1. Sr3V2O8 (100) surface (C2, monoclinic), 4.4 Å slab: DFT (r2SCAN) CBM depth below vacuum 1.50 eV
2. Mg2Pb3S5 (C2/m, monoclinic), neutral S-on-Pb antisite defect (site 2 of 2), 40-atom supercell, referenced to the pure elements: PET-OMAD-S+D3(BJ) (machine-learned potential) formation energy E_f 2.00 eV
3. CrIr3 (Pm-3m), (111) surface, 6.5 Å film: BLYP (remark: doubtful) spin polarization P close to the Fermi level 13.59 %
4. Ti2Ru (Fmmm): DFT (r2SCAN) average volume per atom 15.2 Å^3/atom
5. Sn2Te5 (010) surface (C2/m, monoclinic), 8.6 Å slab: DFT (r2SCAN) E_surf 0.30 J m⁻²
6. NbO2I, Br substituting for I in a sheet, 25% Br doping: hybrid DFT (HSE06) (remark: doubtful) IP 6.56 eV
7. Sc6In2N (Fm-3m, cubic), neutral Kr in an interstitial position, 36-atom supercell, referenced to the pure elements: AM05 (remark: doubtful: it includes the strain energy of another functional's geometry) formation energy E_f 5.43 eV
8. ordered In0.875Ga0.125P0.5As0.5 (Pmm2, orthorhombic): PBEsol+D3(BJ) theoretical electronic gap between occupied and empty levels 0.059 eV